Calculated properties

* MoZr<sub>2</sub>TiN<sub>2</sub> [Amm2]: GGA-PBEsol power reflection coefficient at 589 nm 53.33 %, index of refraction at 589 nm 3.329, extinction coefficient at 589 nm 3.129, index of refraction at 193 nm 1.746, extinction coefficient at 193 nm 2.242
* VTi<sub>2</sub>Si<sub>3</sub>C<sub>6</sub> [P3m1], +1% uniaxial strain along [11-20]: GGA-PBEsol power reflection coefficient at 589 nm 42.54 %, index of refraction at 589 nm 4.235, extinction coefficient at 589 nm 1.441, index of refraction at 193 nm 1.954, extinction coefficient at 193 nm 1.705
* T′-La<sub>2</sub>CuO<sub>4</sub> [I4/mmm]: r²SCAN power reflection coefficient at 589 nm 7.606 %, index of refraction at 589 nm 1.715, extinction coefficient at 589 nm 0.231, index of refraction at 193 nm 2.389, extinction coefficient at 193 nm 0.999
* LaAgZn<sub>2</sub> [Fm-3m], on the lattice of ZrAgZn2: r²SCAN power reflection coefficient at 589 nm 55.87 %, index of refraction at 589 nm 3.254, extinction coefficient at 589 nm 3.376, index of refraction at 193 nm 2.314, extinction coefficient at 193 nm 1.925
* Cs<sub>2</sub>SnCl<sub>4</sub>I<sub>2</sub> [I4/mmm]: OFR2 power reflection coefficient at 589 nm 13.80 %, index of refraction at 589 nm 2.168, extinction coefficient at 589 nm 0.159, index of refraction at 193 nm 2.182, extinction coefficient at 193 nm 0.854
* Ba4PbSeI2 [P2/m]: LAK power reflection coefficient at 589 nm 22.59 %, index of refraction at 589 nm 2.321, extinction coefficient at 589 nm 0.982, index of refraction at 193 nm 1.613, extinction coefficient at 193 nm 1.283
* Zr<sub>3</sub>InN [Pm-3m]: r²SCAN power reflection coefficient at 589 nm 46.58 %, index of refraction at 589 nm 4.493, extinction coefficient at 589 nm 1.863, index of refraction at 193 nm 1.885, extinction coefficient at 193 nm 2.102
* Al<sub>4</sub>B<sub>2</sub>N<sub>2</sub>As<sub>3</sub>P [P1], at 10 GPa: GGA-PBEsol power reflection coefficient at 589 nm 32.92 %, index of refraction at 589 nm 3.670, extinction coefficient at 589 nm 0.275, index of refraction at 193 nm 2.090, extinction coefficient at 193 nm 2.671
* In5GaP3Sb3 [P3m1]: GGA-PBEsol power reflection coefficient at 589 nm 41.15 %, index of refraction at 589 nm 4.073, extinction coefficient at 589 nm 1.396, index of refraction at 193 nm 0.865, extinction coefficient at 193 nm 2.224
* Cd<sub>3</sub>SbBr<sub>3</sub> [Pm-3m]: N12 power reflection coefficient at 589 nm 29.28 %, index of refraction at 589 nm 2.869, extinction coefficient at 589 nm 1.121, index of refraction at 193 nm 1.387, extinction coefficient at 193 nm 1.169
* V<sub>2</sub>InGe [P4/mmm]: GGA-PBEsol power reflection coefficient at 589 nm 58.24 %, index of refraction at 589 nm 3.175, extinction coefficient at 589 nm 3.603, index of refraction at 193 nm 1.224, extinction coefficient at 193 nm 2.832
* In [I4/mmm], +1% uniaxial strain along [001]: r²SCAN power reflection coefficient at 589 nm 88.76 %, index of refraction at 589 nm 1.161, extinction coefficient at 589 nm 6.053, index of refraction at 193 nm 0.121, extinction coefficient at 193 nm 1.830; vs experiment: unstrained In (I4/mmm): refractive index = 1.02 (at 500 nm)
* fluorite-type AuAl<sub>2</sub>, +3% shear strain between [001] and [110]: GGA-PBEsol power reflection coefficient at 589 nm 23.88 %, index of refraction at 589 nm 1.981, extinction coefficient at 589 nm 1.234, index of refraction at 193 nm 0.719, extinction coefficient at 193 nm 2.000
* CdZn3O4 [P-4m2], -2.25% biaxial strain in the (001) plane, other dimensions held: GGA-PBEsol power reflection coefficient at 589 nm 13.96 %, index of refraction at 589 nm 2.051, extinction coefficient at 589 nm 0.476, index of refraction at 193 nm 2.035, extinction coefficient at 193 nm 0.538
* Au<sub>2</sub>Cu [Fmmm], I4/mmm order: GGA-PBEsol (remark: doubtful: two programs disagree under PBEsol) power reflection coefficient at 589 nm 63.44 %, index of refraction at 589 nm 1.390, index of refraction at 193 nm 1.475
* SmIr3B [Pm-3m]: mBEEF power reflection coefficient at 589 nm 48.67 %, index of refraction at 589 nm 3.928, extinction coefficient at 589 nm 2.515, index of refraction at 193 nm 1.762, extinction coefficient at 193 nm 2.434